Simulation summary

Crystal & Symmetry & Method & Atomic volume [A^3/atom] \\
\hline
TiNbAl2 & Pmn21 & hybrid DFT (HSE06) & 16.2 \\